First-principles data

We ran PET-OMat-S (machine-learned potential) on InGa3Al2N6 (Cm) and found that its shear modulus (Hill average) is 99.20 GPa and its Young's modulus (Hill average) is 247.8 GPa. When V2CoNiSi8 (R3m, #160) is calculated with SevenNet-l3i5 (machine-learned potential), the shear modulus (Hill average) is 41.41 GPa, the Young's modulus (Hill average) is 114.8 GPa, the elastic constant C11 is 192.5 GPa, the elastic constant C12 is 153.8 GPa, the elastic constant C13 is 136.7 GPa and the elastic constant C33 is 302.9 GPa.